{"formula": "Ba2GdInS5", "sg": "Cmc2_1", "xc": "r2SCAN+rVV10", "hull distance [meV atom⁻¹]": 6, "E_coh [eV per atom]": 5.01, "mass per unit volume [g/cm³]": 4.89}
{"formula": "Nb2Fe3Zn", "sg": "R-3m", "xc": "r²SCAN", "stiffness coefficient c11 [GPa]": 312, "stiffness coefficient c12 [GPa]": 105, "stiffness coefficient c13 [GPa]": 91.7, "stiffness coefficient c33 [GPa]": 307, "stiffness coefficient c44 [GPa]": 67.8, "stiffness coefficient c14 [GPa]": 9.4}
{"formula": "AgAu6", "sg": "R-3", "xc": "r²SCAN", "450 nm reflectance [%]": 51, "550 nm reflectance [%]": 74, "633 nm reflectance [%]": 86, "650 nm reflectance [%]": 88}
{"formula": "TlSrTiCl6", "sg": "Cc", "xc": "r2SCAN+U+rVV10", "hole eff. mass (b direction) [m_e]": 4.5, "hole eff. mass (3° from [10−1]) [m_e]": 6.8, "hole eff. mass (24° from [101]) [m_e]": 13}
{"formula": "Sr2Ag4Zn3Al", "sg": "P-4m2", "xc": "r²SCAN", "remark": "metallic, and in good metals electrons carry most of the heat", "B/G": 5.11, "longitudinal wave velocity [km s⁻¹]": 3.45, "v_t [km s⁻¹]": 1.36, "average sound velocity [km s⁻¹]": 1.54, "θ_Debye [K]": 164, "minimum lattice thermal conductivity [W m⁻¹ K⁻¹]": 0.44}
{"formula": "ZrCoCuSi2", "sg": "I-4m2", "xc": "r²SCAN", "Co quadrupolar coupling magnitude [MHz]": 25.6, "highest NQR transition frequency for Co [MHz]": 5.49, "copper electric field gradient (V_zz) [×10²¹ V/m²]": 0.69, "EFG asymmetry (Cu)": 0.00, "Cu quadrupolar coupling magnitude [MHz]": 3.65, "highest NQR transition frequency for Cu [MHz]": 1.82}
{"formula": "Mg2Ga2Te5", "sg": "P-3m1", "xc": "r2SCAN+rVV10", "electron band mass [m_e]": 0.13}
{"formula": "La8SiBi5", "sg": "I-4", "xc": "r2SCAN+rVV10", "average volume per atom [Å3/atom]": 33.2}
{"formula": "Ag3InHfTe4", "sg": "P-43m", "xc": "r2SCAN+rVV10", "slope of E_g versus pressure [meV/GPa]": -166, "calculated band-gap deformation potential dE_g/d ln V [eV]": 5.28, "calculated a_V (lowest direct gap) [eV]": 5.25, "bulk modulus (K) [GPa]": 31.8}
{"formula": "SrSb2", "sg": "Cmm2", "xc": "r2SCAN+rVV10", "Sr 4d PDOS at E_F (states/eV/Sr atom)": 0.16, "Sb 5s PDOS at E_F (states/eV/Sb atom)": 0.013, "Sb 5p PDOS at E_F (states/eV/Sb atom)": 0.21}
{"formula": "Zr6RhAl2", "sg": "P-62m", "xc": "r²SCAN", "Zr 4d orbital occupancy per atom": 3.0, "normalized first moment of the occupied Zr 4d projected density of states about E_F [eV]": -1.51, "Rh 4d orbital occupancy per atom": 8.2, "normalized first moment of the occupied Rh 4d projected density of states about E_F [eV]": -3.31, "Al 3p orbital occupancy per atom": 2.4, "normalized first moment of the occupied Al 3p projected density of states about E_F [eV]": -1.96}
{"formula": "LaBi2F11", "sg": "Ibam", "xc": "r²SCAN", "ε_2 at 3 eV excluding the intraband (Drude) term": 0.66, "ε_2 at 5 eV excluding the intraband (Drude) term": 1.4}